LaSnSbS₆ (No. 149) / MACE-MPA-0 (machine-learned potential) / G_H: 13.41 GPa / modulus of elasticity (Hill average): 37.18 GPa / C11: 80.24 GPa / C12: 50.89 GPa / C13: 38.61 GPa / C33: 75.07 GPa
hcp zinc (No. 194), initial space group Cmcm / DFT-r2SCAN / N(E) within ~0.2 eV of E_F: 0.173 states/eV per atom / mean magnitude of the group velocity on the Fermi surface: 15.17 10⁵ m/s / orientationally averaged unscreened plasma frequency: 9.296 eV / bare in-plane plasma frequency ω_p,ab: 8.611 eV / Drude plasma energy ħω_p along the c axis: 10.53 eV / product of resistivity and electron mean free path, averaged over directions: 9.233 10⁻¹⁶ Ω m²; vs lab value: plasma energy 10 eV
ScMoFe₄ (No. 216) / DFT-PBEsol / frequency of the lowest Γ-point optical mode (negative values denote imaginary frequencies): 118.7 cm-1
Rb₂MgO₂ (No. 72) / DFT-HSE06 (remark: without LO-TO splitting) / highest-frequency Γ mode without LO–TO splitting: 539 cm-1